Computed values

Pb$_{0.5}$Ca$_{0.5}$SnO$_3$/NaSbO$_3$ interface, pseudomorphic on SrTiO$_3$(001) by a dielectric-dependent hybrid + SOC (remark: this method failed a lab check: barrier for electrons) => E$_c$(NaSbO3) - E$_c$(Pb0.5Ca0.5SnO3) -1.83 eV
GaSb$_{0.4375}$As$_{0.5625}$/Al$_{0.875}$In$_{0.125}$As interface, pseudomorphic on AlAs$_{0.75}$Sb$_{0.25}$(001) by HSE06 + SOC => E$_c$(Al0.875In0.125As) - E$_c$(GaSb0.4375As0.5625) 0.167 eV, E$_v$(GaSb0.4375As0.5625) - E$_v$(Al0.875In0.125As) 0.875 eV, computed energy gap of GaSb0.4375As0.5625 0.796 eV, computed energy gap of Al0.875In0.125As 1.84 eV
In0.375Ga0.625As0.625P0.375/In0.4375Al0.5625P on GaAs(001) by HSE06 + SOC => E$_c$(In$_{0.4375}$Al$_{0.5625}$P) - E$_c$(In$_{0.375}$Ga$_{0.625}$As$_{0.625}$P$_{0.375}$) 0.189 eV, E$_v$(In$_{0.375}$Ga$_{0.625}$As$_{0.625}$P$_{0.375}$) - E$_v$(In$_{0.4375}$Al$_{0.5625}$P) 0.735 eV, computed energy gap of In$_{0.375}$Ga$_{0.625}$As$_{0.625}$P$_{0.375}$ 1.25 eV, computed energy gap of In$_{0.4375}$Al$_{0.5625}$P 2.18 eV
In0.75Ga0.25As/In0.125Al0.8125Ga0.0625As0.5625Sb0.4375 on InP(001) by HSE06 + SOC => E$_c$(In$_{0.125}$Al$_{0.8125}$Ga$_{0.0625}$As$_{0.5625}$Sb$_{0.4375}$) - E$_c$(In$_{0.75}$Ga$_{0.25}$As) 1.07 eV, E$_v$(In$_{0.75}$Ga$_{0.25}$As) - E$_v$(In$_{0.125}$Al$_{0.8125}$Ga$_{0.0625}$As$_{0.5625}$Sb$_{0.4375}$) 0.0342 eV, computed energy gap of In$_{0.75}$Ga$_{0.25}$As 0.448 eV, computed energy gap of In$_{0.125}$Al$_{0.8125}$Ga$_{0.0625}$As$_{0.5625}$Sb$_{0.4375}$ 1.55 eV
CaSnO$_3$/PbTiO$_3$ interface, pseudomorphic on PrScO$_3$(001) by a dielectric-dependent hybrid + SOC (remark: this method failed a lab check: barrier for electrons) => E$_c$(PbTiO$_3$) - E$_c$(CaSnO$_3$) -0.433 eV
Mg$_{0.25}$Zn$_{0.75}$Se/Al$_{0.6875}$In$_{0.3125}$P interface, pseudomorphic on GaAs$_{0.6875}$P$_{0.3125}$(110) by HSE06 + SOC (remark: this method failed a lab check: barrier for electrons) => E$_c$(Al0.6875In0.3125P) - E$_c$(Mg0.25Zn0.75Se) -0.0702 eV
β-Al0.25Ga1.75O3/β-AlIn0.25Ga0.75O3 on β-AlIn0.25Ga0.75O3(−201) by a dielectric-dependent hybrid + SOC => E$_c$(β-AlIn$_{0.25}$Ga$_{0.75}$O$_3$) - E$_c$(β-Al$_{0.25}$Ga$_{1.75}$O$_3$) 0.472 eV, computed energy gap of β-Al$_{0.25}$Ga$_{1.75}$O$_3$ 5.29 eV, computed energy gap of β-AlIn$_{0.25}$Ga$_{0.75}$O$_3$ 5.77 eV
PbTiO$_3$/CaSnO$_3$ interface, pseudomorphic on LaAl$_{0.5}$Ga$_{0.5}$O$_3$(001) by a dielectric-dependent hybrid + SOC (remark: this method failed a lab check: barrier for electrons) => E$_c$(CaSnO$_3$) - E$_c$(PbTiO$_3$) 1.06 eV
GaAs0.9375Sb0.0625/In0.5Al0.4375Ga0.0625P on Al0.0625Ga0.9375As(001) by HSE06 + SOC => E$_c$(In$_{0.5}$Al$_{0.4375}$Ga$_{0.0625}$P) - E$_c$(GaAs$_{0.9375}$Sb$_{0.0625}$) 0.228 eV, E$_v$(GaAs$_{0.9375}$Sb$_{0.0625}$) - E$_v$(In$_{0.5}$Al$_{0.4375}$Ga$_{0.0625}$P) 0.838 eV, computed energy gap of GaAs$_{0.9375}$Sb$_{0.0625}$ 1.13 eV, computed energy gap of In$_{0.5}$Al$_{0.4375}$Ga$_{0.0625}$P 2.20 eV
In$_{0.6875}$Ga$_{0.3125}$As$_{0.8125}$P$_{0.1875}$/Al$_{0.625}$In$_{0.375}$As interface, pseudomorphic on InP(001) by HSE06 + SOC => E$_c$(Al0.625In0.375As) - E$_c$(In0.6875Ga0.3125As0.8125P0.1875) 0.711 eV, E$_v$(In0.6875Ga0.3125As0.8125P0.1875) - E$_v$(Al0.625In0.375As) 0.240 eV, computed energy gap of In$_{0.6875}$Ga$_{0.3125}$As$_{0.8125}$P$_{0.1875}$ 0.660 eV, computed energy gap of Al0.625In0.375As 1.61 eV
Cd$_{0.625}$Zn$_{0.375}$Se/ZnTe$_{0.5}$Se$_{0.5}$ interface, pseudomorphic on InP(001) by HSE06 + SOC => E$_c$(ZnTe0.5Se0.5) - E$_c$(Cd0.625Zn0.375Se) 0.834 eV, E$_v$(Cd0.625Zn0.375Se) - E$_v$(ZnTe0.5Se0.5) -0.514 eV, computed energy gap of Cd0.625Zn0.375Se 1.62 eV, computed energy gap of ZnTe0.5Se0.5 1.94 eV
Ga$_{0.125}$In$_{0.875}$As/Al$_{0.5}$Ga$_{0.5}$As$_{0.375}$Sb$_{0.625}$ interface, pseudomorphic on In$_{0.375}$Al$_{0.625}$As(001) by HSE06 + SOC => E$_c$(Al0.5Ga0.5As0.375Sb0.625) - E$_c$(Ga0.125In0.875As) 1.12 eV, E$_v$(Ga0.125In0.875As) - E$_v$(Al0.5Ga0.5As0.375Sb0.625) -0.237 eV, computed energy gap of Ga0.125In0.875As 0.376 eV, computed energy gap of Al$_{0.5}$Ga$_{0.5}$As$_{0.375}$Sb$_{0.625}$ 1.25 eV
InSb$_{0.0625}$As$_{0.9375}$/AlSb$_{0.75}$As$_{0.25}$ interface, pseudomorphic on GaSb(001) by HSE06 + SOC => E$_c$(AlSb0.75As0.25) - E$_c$(InSb0.0625As0.9375) 1.21 eV, E$_v$(InSb0.0625As0.9375) - E$_v$(AlSb0.75As0.25) -0.0386 eV, computed energy gap of InSb0.0625As0.9375 0.208 eV, computed energy gap of AlSb0.75As0.25 1.38 eV
Ge/Si$_{0.3125}$Ge$_{0.59375}$Sn$_{0.09375}$ interface, pseudomorphic on Ge(001) by HSE06 + SOC => E$_c$(Si$_{0.3125}$Ge$_{0.59375}$Sn$_{0.09375}$) - E$_c$(Ge) 0.0111 eV, E$_v$(Ge) - E$_v$(Si$_{0.3125}$Ge$_{0.59375}$Sn$_{0.09375}$) 0.111 eV, computed energy gap of Ge 0.716 eV, computed energy gap of Si$_{0.3125}$Ge$_{0.59375}$Sn$_{0.09375}$ 0.838 eV
In$_{0.4375}$Ga$_{0.5625}$As$_{0.625}$P$_{0.375}$/In$_{0.3125}$Al$_{0.3125}$Ga$_{0.375}$P interface, pseudomorphic on GaAs(001) by HSE06 + SOC => E$_c$(In$_{0.3125}$Al$_{0.3125}$Ga$_{0.375}$P) - E$_c$(In$_{0.4375}$Ga$_{0.5625}$As$_{0.625}$P$_{0.375}$) 0.320 eV, E$_v$(In$_{0.4375}$Ga$_{0.5625}$As$_{0.625}$P$_{0.375}$) - E$_v$(In$_{0.3125}$Al$_{0.3125}$Ga$_{0.375}$P) 0.524 eV, computed energy gap of In$_{0.4375}$Ga$_{0.5625}$As$_{0.625}$P$_{0.375}$ 1.20 eV, computed energy gap of In$_{0.3125}$Al$_{0.3125}$Ga$_{0.375}$P 2.04 eV
SrTiO3/NaSbO3 on NdGaO3(001) by a dielectric-dependent hybrid + SOC (remark: this method failed a lab check: barrier for electrons) => E$_c$(NaSbO$_3$) - E$_c$(SrTiO$_3$) -1.08 eV